Simulation summary

Calculations on the reaction O-Al(iBu)2* + NH3 → O-Al(iBu)(NH2)* + isobutane (co-reactant's ligand exchange; following O-H* + Al(iBu)3 → O-Al(iBu)2* + isobutane; the grafted Al is bonded to one O and one OH of the surface) on α-cristobalite SiO2(101) with 4.9 single silanols per nm² (1.63 nm² cell) with RPBE//r²SCAN+rVV10 (remark: r2SCAN+rVV10 missed its lab check on barriers; a barrierless path may exist) yield an intrinsic activation energy (adsorbed state to transition state) of 0.91 eV, a saddle-point energy relative to the reactant asymptote of 0.20 eV and an E_a,rev (from adsorbed products) of 0.68 eV.